First-principles data

bare TiN(100), reaction C2H5O* → C2H5* + O* at a full inhibitor layer of ethanol (bound by EtOH → C2H5O* + ½ H2; 6.7 per nm²), 1.78 nm² cell / optB88-vdW//r2SCAN+rVV10 (remark: r2SCAN+rVV10 missed its lab check on layers' densities and losses) / reaction barrier 1.90 eV